Computed values

When Rb2GdYS4 (space group P-3m1) is calculated with r2SCAN+rVV10, the in-plane (ab) electron effective mass is 0.64 mₑ and the electron effective mass m$_{e}$* along the c direction is 0.72 mₑ.

We ran r2SCAN+rVV10 on CuIn$_{5}$Te$_{8}$ (space group P$\bar{4}$2m) and found that its in-plane (ab) electron effective mass is 0.12 mₑ and its electron effective mass m$_{e}$* along the c direction is 0.19 mₑ.

We ran r2SCAN+rVV10 on C$_{16}$H$_{26}$Cl$_{2}$N$_{2}$O$_{16}$ (space group P$\bar{1}$) and found that its electron effective mass m$_{e}$* at 15° to [1$\bar{1}$0] is 7.4 mₑ, its electron effective mass m$_{e}$* at 10° to [110] is 17 mₑ and its electron effective mass at 16° from the normal to the ab plane is 22 mₑ.

When Al$_{2}$Ge$_{2}$O$_{7}$ (space group C2/c) is calculated with r²SCAN, the electron effective mass at 12° from the normal to the ab plane is 0.39 mₑ, the m$_{e}$* (12° from [100]) is 0.42 mₑ and the b-axis electron effective mass is 0.43 mₑ.

We ran r2SCAN+rVV10 on K$_{2}$AgNpCl$_{8}$ (space group P2/m) and found that its b-axis electron effective mass is 0.62 mₑ and its CB effective mass m$_{e}$* at 20° from the a* direction is 17 mₑ.

We ran r²SCAN on RbNaTa$_{2}$O$_{6}$ (space group P4/mmm) and found that its in-plane (ab) electron effective mass is 0.46 mₑ and its electron effective mass m$_{e}$* along the c direction is 0.48 mₑ.

When CsC$_{4}$O$_{3}$SF$_{9}$ (space group P2$_{1}$) is calculated with r2SCAN+rVV10, the b-axis electron effective mass is 2.6 mₑ, the m$_{e}$* (13° from [100]) is 3.1 mₑ and the electron effective mass at 13° from the normal to the ab plane is 7.0 mₑ.

When Ag$_{2}$PbGeF$_{8}$ (space group P2/m) is calculated with r²SCAN, the CB effective mass m$_{e}$* at 3° from the a* direction is 0.63 mₑ, the electron effective mass along a direction 3° from [001] is 0.88 mₑ and the b-axis electron effective mass is 1.4 mₑ.

When C5H10N7NaO2 (space group P-1) is calculated with r2SCAN+rVV10, the electron effective mass m$_{e}$* at 6° to [10$\bar{1}$] is 7.8 mₑ, the electron effective mass m$_{e}$* at 14° to [111] is 8.4 mₑ and the electron effective mass m$_{e}$* at 20° to [1$\bar{1}$1] is 32 mₑ.

We ran r2SCAN+rVV10 on Cs$_{4}$HSeCl (space group I4mm) and found that its in-plane (ab) electron effective mass is 0.38 mₑ and its electron effective mass m$_{e}$* along the c direction is 0.69 mₑ.

When C$_{24}$H$_{14}$F$_{12}$N$_{4}$O$_{8}$Rh$_{2}$ (space group P$\bar{1}$) is calculated with r2SCAN+rVV10, the conduction-band effective mass along the [101] axis is 0.56 mₑ and the electron effective mass m$_{e}$* at 22° to [10$\bar{1}$] is 28 mₑ.

When Zn$_{2}$MoO$_{4}$(TeO$_{3}$) (space group P2$_{1}$) is calculated with r²SCAN, the effective mass of electrons normal to the (100) plane is 2.4 mₑ, the electron effective mass m$_{e}$* along the c direction is 4.1 mₑ and the b-axis electron effective mass is 4.2 mₑ.